First-principles data

crystal	space group	case	theory	remark	result
thortveitite-type lutetium pyrosilicate	-	tantalum-on-lutetium substitution (TaLu), 1 out of 6	BLYP	-	net spin magnetic moment per cell 2 Bohr magnetons; maximum spin magnetic moment on a single atom 1.484 Bohr magnetons
Ti₃V₂C₅	-	thin (010)-oriented layer, ~8 Å thick, outermost Ti replaced by Ta	DFT-r2SCAN	-	DOS within ~0.2 eV of EF 0.392 states/eV per atom
SnGe5Te6	Pm	neutral Ge vacancy (site 3 of 3), 24-atom cell, from the pure elements	DFT-r2SCAN	doubtful	E_form 0.44 eV
monoclinic Ti₄Ta₄W₃ (110) surface	C2/m	8.9 Å slab	r2SCAN+SOC	-	vacuum work function 4.35 eV